Simulation summary

amorphous SiO2 containing one OH for every six silicon atoms (simulated as Si36O75H6), one NH3 molecule, transition state at a single cell's bottleneck: centre to nearest atom of the empty glass 2.37 Å, ring composition 10 Si and 10 O, shortest guest–glass separation H···O 1.88 Å by r2SCAN+rVV10 (remark: the glass is a bond-switching model; a lower path may be missing) → rigid-host harmonic frequency ω of guest mode 7 (in descending order of frequency) 460 cm^-1, rigid-host harmonic frequency ω of guest mode 8 (in descending order of frequency) 340 cm^-1, rigid-host harmonic frequency ω of guest mode 9 (in descending order of frequency) 310 cm^-1, rigid-host harmonic frequency ω of guest mode 10 (in descending order of frequency) 240 cm^-1, rigid-host harmonic frequency ω of guest mode 11 (in descending order of frequency) 190 cm^-1
Si32P4O74 supercell representing PSG with Si/P = 8, one Kr atom, transition state with closest guest–host pair Kr···O at 3.00 Å, in one cell's bottleneck centred 2.84 Å from the nearest atom of the glass without the guest by r2SCAN+rVV10 (remark: the glass is a bond-switching model; bonds of the glass change; the gas only turns or shifts at the saddle; counted from a lower form of the glass) → highest harmonic frequency of the guest (host atoms fixed) 120 cm^-1, 2nd highest harmonic eigenfrequency of the guest with the glass immobilised 100 cm^-1
Si30C10O55H30 model of organosilicate glass (SiCOH) with a methyl-to-silicon ratio of 1:3, one He atom, most favorable site in one cell, center to nearest glass atom 2.74 Å before insertion, shortest contact after insertion 2.76 Å for He–H, no thermal motion by r2SCAN+rVV10 (remark: the glass is a bond-switching model) → highest harmonic frequency of the guest (host atoms fixed) 70 cm^-1
Si4O5N2 (amorphous), one Ne atom, most favorable site in one cell, center to nearest glass atom 2.91 Å before insertion, shortest contact after insertion 2.93 Å for Ne–O, no thermal motion by r2SCAN+rVV10 (remark: a learned potential made the glass) → highest harmonic frequency of the guest (host atoms fixed) 90 cm^-1, 2nd highest harmonic eigenfrequency of the guest with the glass immobilised 50 cm^-1, 3rd largest harmonic wavenumber of the guest species with the host immobilized 30 cm^-1
amorphous SiO2 (densified), one H2O molecule, most favorable site in one cell, center to nearest glass atom 2.06 Å before insertion, shortest contact after insertion 1.47 Å for H–O, no thermal motion by r2SCAN+rVV10 (remark: the glass is a bond-switching model) → rigid-host harmonic frequency ω of guest mode 7 (in descending order of frequency) 530 cm^-1, rigid-host harmonic frequency ω of guest mode 8 (in descending order of frequency) 430 cm^-1, rigid-host harmonic frequency ω of guest mode 9 (in descending order of frequency) 270 cm^-1
Si42C10O64 model of amorphous silicon oxycarbide containing 9 at.% carbon and no hydrogen, one Xe atom, transition state at a single cell's bottleneck: centre to nearest atom of the empty glass 2.31 Å, ring composition 7 Si and 7 O, shortest guest–glass separation Xe···O 2.70 Å by r2SCAN+rVV10 (remark: the glass is a bond-switching model) → highest harmonic frequency of the guest (host atoms fixed) 170 cm^-1, 2nd highest harmonic eigenfrequency of the guest with the glass immobilised 120 cm^-1
TiO2 (amorphous), one H2O molecule, most favorable site in one cell, center to nearest glass atom 2.31 Å before insertion, shortest contact after insertion 1.58 Å for H–O, no thermal motion by r2SCAN+rVV10 (remark: a learned potential made the glass; for the intact gas, which may also react with the glass) → highest harmonic frequency of the guest (host atoms fixed) 3620 cm^-1, 2nd highest harmonic eigenfrequency of the guest with the glass immobilised 3030 cm^-1, 3rd largest harmonic wavenumber of the guest species with the host immobilized 1590 cm^-1, rigid-host harmonic frequency ω of guest mode 4 (in descending order of frequency) 860 cm^-1, rigid-host harmonic frequency ω of guest mode 5 (in descending order of frequency) 670 cm^-1, rigid-host harmonic frequency ω of guest mode 6 (in descending order of frequency) 560 cm^-1
porous OSG (SiCOH) with CH3/Si = 2/3 (Si27C18O45H54 cell), one H2O molecule, transition state with closest guest–host pair H···O at 1.98 Å, in one cell's bottleneck centred 2.07 Å from the nearest atom of the glass without the guest by r2SCAN+rVV10 (remark: the glass is a bond-switching model) → rigid-host harmonic frequency ω of guest mode 7 (in descending order of frequency) 200 cm^-1, rigid-host harmonic frequency ω of guest mode 8 (in descending order of frequency) 150 cm^-1
fluorosilicate glass (SiOF) with 7% F (modelled as Si36F8O68), one N2 molecule, at one cell's bottleneck, centred 2.49 Å from the nearest atom of the undisturbed glass, closest contact N to F 2.69 Å, at the transition state by r2SCAN+rVV10 (remark: the glass is a bond-switching model) → highest harmonic frequency of the guest (host atoms fixed) 2490 cm^-1, 2nd highest harmonic eigenfrequency of the guest with the glass immobilised 210 cm^-1, 3rd largest harmonic wavenumber of the guest species with the host immobilized 200 cm^-1, rigid-host harmonic frequency ω of guest mode 4 (in descending order of frequency) 140 cm^-1, rigid-host harmonic frequency ω of guest mode 5 (in descending order of frequency) 130 cm^-1
Ta2O5 (amorphous), one H2O molecule, transition state at a single cell's bottleneck: centre to nearest atom of the empty glass 1.98 Å, ring composition 7 Ta and 7 O, shortest guest–glass separation H···O 1.80 Å by r2SCAN+rVV10 (remark: a learned potential made the glass; bonds of the glass change; for the intact gas, which may also react with the glass; one of the path's saddles is unconfirmed, so the barrier may be too low; a lower path may be missing) → rigid-host harmonic frequency ω of guest mode 7 (in descending order of frequency) 230 cm^-1, rigid-host harmonic frequency ω of guest mode 8 (in descending order of frequency) 190 cm^-1
borophosphosilicate glass with a 3:2:14 molar ratio of boron to phosphorus to silicon (model composition Si28B6P4O75), one N2 molecule, at one cell's bottleneck, in a ring of 5 Si, 2 B and 7 O atoms, centred 1.97 Å from the nearest atom of the undisturbed glass, closest contact N to B 2.59 Å, at the transition state by r2SCAN+rVV10 (remark: the glass is a bond-switching model) → highest harmonic frequency of the guest (host atoms fixed) 2480 cm^-1, 2nd highest harmonic eigenfrequency of the guest with the glass immobilised 280 cm^-1, 3rd largest harmonic wavenumber of the guest species with the host immobilized 210 cm^-1, rigid-host harmonic frequency ω of guest mode 4 (in descending order of frequency) 180 cm^-1, rigid-host harmonic frequency ω of guest mode 5 (in descending order of frequency) 140 cm^-1
hydrogenated amorphous silicon carbide (SiC:H) with 42% H (modelled as Si40C44H60), one CO2 molecule, at one cell's bottleneck, centred 1.45 Å from the nearest atom of the undisturbed glass, closest contact O to H 2.07 Å, at the transition state by r2SCAN+rVV10 (remark: the glass is a bond-switching model; for the intact gas, which may also react with the glass; the barrier is only a lower bound for its path) → highest harmonic frequency of the guest (host atoms fixed) 2390 cm^-1, 2nd highest harmonic eigenfrequency of the guest with the glass immobilised 1340 cm^-1, 3rd largest harmonic wavenumber of the guest species with the host immobilized 560 cm^-1, rigid-host harmonic frequency ω of guest mode 4 (in descending order of frequency) 510 cm^-1, rigid-host harmonic frequency ω of guest mode 5 (in descending order of frequency) 320 cm^-1, rigid-host harmonic frequency ω of guest mode 6 (in descending order of frequency) 270 cm^-1
a-C:H with 36 at.% H (modeled as C96H54), one Ar atom, most favorable site in one cell, center to nearest glass atom 2.4 Å before insertion, shortest contact after insertion 2.55 Å for Ar–H, no thermal motion by r2SCAN+rVV10 (remark: the glass is a bond-switching model) → highest harmonic frequency of the guest (host atoms fixed) 150 cm^-1, 2nd highest harmonic eigenfrequency of the guest with the glass immobilised 110 cm^-1, 3rd largest harmonic wavenumber of the guest species with the host immobilized 50 cm^-1
OSG network (SiCOH) of composition Si22C22O33H66 with as many CH3 groups as silicon atoms, one CO2 molecule, transition state with closest guest–host pair O···H at 2.30 Å, in one cell's bottleneck centred 1.13 Å from the nearest atom of the glass without the guest by r2SCAN+rVV10 (remark: the glass is a bond-switching model) → rigid-host harmonic frequency ω of guest mode 7 (in descending order of frequency) 130 cm^-1, rigid-host harmonic frequency ω of guest mode 8 (in descending order of frequency) 90 cm^-1
amorphous SiOCN containing 11 atomic percent hydrogen (modeled as Si40O40N18C10H14), one Kr atom, at one cell's bottleneck, in a ring of 8 Si, 1 C, 2 N and 5 O atoms, centred 2.12 Å from the nearest atom of the undisturbed glass, closest contact Kr to H 2.40 Å, at the transition state by r2SCAN+rVV10 (remark: the glass is a bond-switching model) → highest harmonic frequency of the guest (host atoms fixed) 140 cm^-1, 2nd highest harmonic eigenfrequency of the guest with the glass immobilised 130 cm^-1
hydrogenated amorphous silicon, with 10% H (modelled as H12Si108), one CO molecule, at one cell's lowest site, centred 2.21 Å from the nearest atom of the undisturbed glass, closest contact C to H 2.39 Å, at rest by r2SCAN+rVV10 (remark: a learned potential made the glass; for the intact gas, which may also react with the glass) → highest harmonic frequency of the guest (host atoms fixed) 2100 cm^-1, 2nd highest harmonic eigenfrequency of the guest with the glass immobilised 190 cm^-1, 3rd largest harmonic wavenumber of the guest species with the host immobilized 180 cm^-1, rigid-host harmonic frequency ω of guest mode 4 (in descending order of frequency) 170 cm^-1, rigid-host harmonic frequency ω of guest mode 5 (in descending order of frequency) 100 cm^-1, rigid-host harmonic frequency ω of guest mode 6 (in descending order of frequency) 90 cm^-1